DFT results

α-Al2O3 with a hydroxylated (0001) facet carrying terminal OH at 5.1 nm⁻² and bridged OH at 5.1 nm⁻², surface O atom (bonded to 2 H and Al; donating an H bond to O; 0.2 Å below the adsorbate-free surface's top heavy atom) beside intact adsorbed HfCl4, surface coverage 0.73 nm⁻² by PBEsol ΔSCF on r2SCAN+rVV10 geometries (remark: its lab check passed, but had no case like this; a bond of the surface opens) → EB(O 1s) (adsorbate-free surface E_vac = 0, calibrated to one experimental line) 539.51 eV, O 1s CLS relative to the substrate component 3.00 eV
SiO2(101) (α-cristobalite, single SiOH: 4.9 nm⁻²), surface O atom (bonded to H and Si, and to Zn of the adsorbate; 0.1 Å above the adsorbate-free surface's top heavy atom) beside the adsorbed product of the step O-ZnCl* + H → O-Zn* + HCl (earlier: ZnCl2 binds at O-H and loses Cl as HCl), surface coverage 0.61 nm⁻² by r2SCAN ΔSCF on r2SCAN+rVV10 geometries (remark: its lab check passed, but had no case like this; the product may have lower forms) → EB(O 1s) (adsorbate-free surface E_vac = 0, calibrated to one experimental line) 539.49 eV, O 1s CLS relative to the substrate component 1.52 eV, initial-state contribution to the O 1s core-level shift relative to the substrate peak 1.30 eV, final-state (screening) contribution to the O 1s binding energy shift from the substrate line 0.22 eV
pristine (-111) facet of m-HfO2, surface O atom (bonded to 2 Hf, and to B of the adsorbate; level with the adsorbate-free surface's top heavy atom) beside intact adsorbed BF3, surface coverage 0.76 nm⁻² by r2SCAN ΔSCF on r2SCAN+rVV10 geometries (remark: its lab check passed, but had no case like this) → EB(O 1s) (adsorbate-free surface E_vac = 0, calibrated to one experimental line) 536.19 eV, O 1s CLS relative to the substrate component 0.70 eV, initial-state contribution to the O 1s core-level shift relative to the substrate peak -0.28 eV, final-state (screening) contribution to the O 1s binding energy shift from the substrate line 0.98 eV